* monoclinic CsNaTiTe3 (C2/c, #15): r2SCAN+rVV10 electrons per atom (filled shells, Cs 5p) 6.0, band centre from the valence band top (filled shells, Cs 5p) -8.61 eV, electrons per atom (filled shells, Ti 3d) 2.7, band centre from the valence band top (filled shells, Ti 3d) -2.13 eV, electrons per atom (filled shells, Te 5s) 1.8, band centre from the valence band top (filled shells, Te 5s) -10.58 eV
* monoclinic NiPS (P21/c, #14): r2SCAN mean Bader basin volume (Ni) 10.8 Å³, mean Bader basin volume (P) 16.9 Å³, mean Bader basin volume (S) 19.7 Å³